Computed values

formula	symmetry	system	theory	remark	luminescence band width at room temperature for capture of an electron by the defect with charge 0 [eV]
ordered In$_{0.25}$Al$_{0.75}$As	P-43m	Ca-for-Al substitution (Ca$_{\mathrm{Al}}$), alloy with an ordered atomic arrangement	DD-RSH-CAM	not converged with the cell's size; this method missed its lab check on levels	0.28